PET-MAD-S 1.6 (machine-learned potential) run on Ca4O5Sr (#87) finished: GH = 72.12 GPa, Young's modulus E in the Hill approximation = 174.1 GPa, elastic constant C11 = 199.9 GPa, elastic constant C12 = 51.43 GPa, elastic constant C13 = 47.17 GPa, elastic constant C33 = 199.7 GPa
DFT-LDA run on HgMg3Se3Te (#38) (remark: doubtful) finished: relative permittivity εr (electronic contribution, averaged over directions) = 6.741, static refractive index n(0) averaged over directions = 2.596